| Compound | Symmetry | Case | Method | Calculated smallest direct gap [eV] | experiment |
|---|---|---|---|---|---|
| orthorhombic HgS | Pmn2₁, orthorhombic | (100)-oriented surface, 9.6 Å slab | HSEsol | 1.056 | bulk HgS (hexagonal, P3121): band gap 2.0 eV (300 K) |
| KAs | P212121 | (001) surface, 11.5 Å film | WC | 0.997 | - |